First-principles data

lead(II) bromide [#186], 2D slab, 3 layers thick | rVV10 | mean nearest-neighbor separation 3.082 Å | thickness between the outermost atoms 15.90 Å | mean layer spacing 6.236 Å
SrPtIn2 [#63], (001) face, 15.7-Å-thick slab | GGA-PBEsol | mean nearest-neighbor separation 2.837 Å | separation of the film's two opposite outermost atomic planes 14.79 Å | minimum atomic pair distance r_min 2.747 Å
TaSiC2 [P63mc], (10-10) surface, 8.3 Å film | GGA-PBE | mean nearest-neighbor separation 1.918 Å | separation of the film's two opposite outermost atomic planes 7.598 Å | minimum atomic pair distance r_min 1.802 Å
lanthanum aluminum germanide [#109], (110) face, 7.7-Å-thick slab | GGA-PBE | mean nearest-neighbor separation 2.716 Å | separation of the film's two opposite outermost atomic planes 6.110 Å | minimum atomic pair distance r_min 2.483 Å
BaSiN2 [Cmce], (001) surface, 11.5 Å film | GGA-PBE | mean nearest-neighbor separation 1.979 Å | separation of the film's two opposite outermost atomic planes 10.16 Å | minimum atomic pair distance r_min 1.653 Å
tungsten, (111) face, 4.6-Å-thick slab | GGA-PBE | mean nearest-neighbor separation 2.505 Å | separation of the film's two opposite outermost atomic planes 3.159 Å | minimum atomic pair distance r_min 2.446 Å
alpha-quartz SiO2 [P3221], (0001) surface, 9.1 Å film | GGA-PBEsol | mean nearest-neighbor separation 1.603 Å | separation of the film's two opposite outermost atomic planes 8.180 Å | minimum atomic pair distance r_min 1.529 Å
TiSnO4 [Cmmm], (010) surface, 13.4 Å film | GGA-PBE | mean nearest-neighbor separation 1.979 Å | separation of the film's two opposite outermost atomic planes 12.66 Å | minimum atomic pair distance r_min 1.858 Å